{"compound": "bare Co(0001)", "system": "ordered monolayer of the thiol C12H10S (R-SH → RS* + ½ H2, R = biphenyl-4-yl), 3.17 molecules per nm², 1 per cell", "method": "rev-vdW-DF2", "remark": "not checked against measurements; uncertain by about 0.2 μB", "adsorption-induced change in the spin magnetic moment of the ferromagnetic slab [μB per molecule]": -0.8}